## BiSbBr6 in R3
HSE06@PBE results
calculated largest eigenvalue gap in the neighborhood of the Fermi level: 3.168 eV
calculated energy of the lowest unoccupied state relative to the highest occupied state: 3.168 eV

## CdZn3Te4 in Pm-3m
GGA-PBEsol results
remark: doubtful: the cell and its end members may not have kept one structure
energy of mixing ΔE_mix (reference states: CdTe and ZnTe, both in space group Fm-3m): 25.18 meV atom⁻¹

## ScBi2AlO6 in R3, neutral Li interstitial, 40-atom cell, from the pure elements
GGA-PBE results
remark: doubtful: it includes the strain energy of another functional's geometry
formation energy E_f: 1.58 eV

## θ-Al2O3 in C2/m
GGA-PBEsol results
remark: doubtful: it includes the strain energy of another functional's geometry
formation energy: -3.02 eV/atom
observed: Al2O3 (phase not stated): formation enthalpy -3.45 eV/atom (298 K)

## 2H-aluminum nitride
DFT-LDA results
calculated largest eigenvalue gap in the neighborhood of the Fermi level: 4.393 eV
calculated energy of the lowest unoccupied state relative to the highest occupied state: 4.393 eV
observed: band gap 6.2 eV (2H, 300 K)

## Cr2Br3Cl3, sheet
revPBE results
highest spin moment of any atom: 2.763 μ_B

## MgCu2-type Al2Sr in Fd-3m, neutral vacant Sr site, 24-atom supercell
BLYP results
density of states within about 0.4 eV of the Fermi energy: 0.543 states/eV per atom

## 2H-tin disulfide in P-3m1, two-dimensional (2D) nanosheet, 5-layer
DFT-LDA results
harmonic mean of the directional hole effective masses: 1.878 mₑ